DFT results

optB88-vdW//rev-vdW-DF2 gives the reaction COOH* → CO* + OH* on Ru/Si-terminated CsCl-type RuSi(110) (remark: the same calculation in rev-vdW-DF2 missed its lab check) an Ea from the adsorbed reactant of 0.36 eV.
r²SCAN on HSE06 geometries gives Mg on Si's site next to O on N's site in beta-Si3N4 (space group P63/m) (charge 0, spin 1/2, on the N site with 3 Si at a mean 1.74 Å, about C1 symmetry, nucleus: N with 3 Si at 1.74 to 1.77 Å, 2.85 Å from the atom with the most spin) (remark: in a test radical the isotropic part was over 25% off the all-electron value) an a_iso(¹⁴N) of 8.53 MHz and a ¹⁴N anisotropic hyperfine constant b (A∥ = a + 2b) of 5.83 MHz.
HSE06 on r²SCAN geometries gives an In atom (bonded to 5 O at 2.07 to 2.24 Å) in amorphous multicomponent oxide with In, Ga and Zn cations in a mole ratio of 1:2:1 (sample 2, generated by quenching, no defect introduced) (remark: such values missed their lab check, which had only other elements; a learned potential made the glass) a ¹¹⁵In NMR quadrupolar coupling parameter C_Q of 300 MHz.
r2SCAN gives a Zn atom (bonded to 4 O; 3.64 Å from the defect) at an O vacancy holding one H (charge -1; as H on metal; the missing O was bonded to 1 Ga and 2 Zn; nearest metals Ga at 1.9 Å, Zn at 2.0 Å, Zn at 2.5 Å, Zn at 3.5 Å and Zn at 3.6 Å) in amorphous multicomponent oxide with In, Ga and Zn cations in a mole ratio of 1:1:4 (remark: such values missed their lab check; a learned potential made the glass; metals trap two of the electrons, and in HSE06 such forms are almost never as stable as charge +1; includes a lasting rearrangement of the glass) a C_Q(⁶⁷Zn) of -9.7 MHz and a ηQ of 0.38.
r2SCAN predicts that Nb-substituted In2O3 (Ia-3, 6.25% of the In sublattice, dopant concentration 1.9×10²¹ cm⁻³) (uncharged dopants in a regular array, each next to 6 oxygen atoms, r2SCAN lattice as before doping, point symmetry 2 at the dopant, SOC ignored) (remark: not checked against measurements; another form is close in energy, and other methods may prefer it) has a Fermi energy measured from the bottom of the conduction band for rigid filling of the undoped host bands with as many electrons of 1.691 eV and a DOS(EF) of the pristine host under equivalent rigid-band electron doping of 2.4e+21 per eV per cm³.
scalar-relativistic LDA predicts that an isolated neutral Nb–Ba atom pair (lowest electronic state obtained, classical binary collision, repulsive part of the potential only, energy in the centre-of-mass frame) (remark: not checked against measurements) has a transport cross-section σtr at E = 100 eV of 5.54 Å², a transport cross-section σtr at E = 300 eV of 3.54 Å², a transport cross-section σtr at E = 1000 eV of 1.93 Å² and a transport cross-section σtr at E = 3000 eV of 1.04 Å².
r²SCAN-D4//ωB97X-D3(BJ) gives the gas-phase electron-impact dissociative ionization e + ZnHF → ZnH⁺ + F + 2e (remark: not checked against measurements) an Eth (thermochemical, 0 K) of 13.55 eV.
transition-state theory on rev-vdW-DF2//r²SCAN+rVV10 gives H2O adsorbed on a full inhibitor layer of (dimethylamino)trimethylsilane (bound by SiMe3(NMe2) + H* → SiC3H9* + C2H7N; 3.4 per nm²) on non-crystalline TiO2 with 4.1 surface OH groups per square nanometer (supercell area of 1.46 nm²) (remark: r2SCAN+rVV10 missed its lab check on layers' densities and losses; one patch of a glass that a learned potential made) an Arrhenius parameter Ea of molecular desorption at 250 °C of 0.28 eV, a log10 of the rate coefficient for molecular desorption in s⁻¹ at 150 °C of 11.7, a log10 of the rate coefficient for molecular desorption in s⁻¹ at 250 °C of 12.4, a log10 of the rate coefficient for molecular desorption in s⁻¹ at 350 °C of 12.8 and a log10 of the rate coefficient for molecular desorption in s⁻¹ at 450 °C of 13.1.
harmonic transition-state theory on r²SCAN+rVV10//rev-vdW-DF2 gives the NH(a) → H(a) + N(a) dissociation step on the Si-terminated NiSi2(111) facet (remark: the same calculation in rev-vdW-DF2 missed its lab check on barriers) a lg(k_fwd/s⁻¹) at 200 °C of 0.7, a lg(k_fwd/s⁻¹) at 300 °C of 2.9, a lg(k_fwd/s⁻¹) at 400 °C of 4.4 and a 300 °C reverse rate constant per site at unit coverages, log10(k/s⁻¹) of 8.6.
r2SCAN predicts that the point defect Ni_Ga in beta-Ga2O3 (space group #12) (octahedral Ga site, charge -1, 2 unpaired electrons) has a Ni displacement from the ideal lattice site of 0.04 angstrom.
ωB97M-V//ωB97X-D3(BJ) gives the gas-phase ion-pair formation e⁻ + IrCp(PMe3) → IrCp⁻ + PMe3⁺ + e⁻ (remark: not checked against measurements) an Eth (thermochemical, 0 K) of 9.57 eV.
RPBE//rev-vdW-DF2 predicts that HCHO adsorbed on Si-terminated Mo3Si(110) (remark: the same calculation in rev-vdW-DF2 missed its lab check on binding energies) has a Gibbs adsorption energy within the harmonic approximation at 200 °C and 10 Pa of 0.63 eV, a Gibbs adsorption energy within the harmonic approximation at 300 °C and 10 Pa of 0.89 eV and a Gibbs adsorption energy within the harmonic approximation at 400 °C and 10 Pa of 1.14 eV.
RPBE + defect scattering theory gives off-center H on Si's site in PtSi (space group Pnma) (remark: not checked against measurements; the crystal distorts easily, so it may depend on the cell) an orientationally averaged specific residual resistivity (dilute limit) of 14.7 μΩ cm per at.%.
r2SCAN predicts that Al on Ga's site next to interstitial H in wurtzite GaN (space group P63mc) (charge -1, Cs symmetry, local vibrational mode: the 5th highest of 6, in a phonon gap) has an inclination to the c axis of the motion of the aluminum atom in the defect of 66 degrees.
r²SCAN-D4//ωB97X-D3(BJ) gives the loss of CH2 from C2H3Cl to give CHCl in the gas phase (parent molecule: chloroethylene) (remark: not checked against measurements; a ground state's spin is unsure) an energy required to break the bond at T = 0 K of 6.71 eV.
DD-r²SCAN + one-dimensional multiphonon theory with HSE06 coupling predicts that the point defect C_i in monoclinic HfO2 (spin magnetic moments of 1 and 0 μB in charge states +1 and 0, respectively) (remark: near or past the s-wave limit, so it only shows fast capture; such values missed their lab check badly, and real capture can be far faster) has a direct nonradiative multiphonon electron capture cross section at room temperature, initial charge state +1 of 3.3e-15 cm².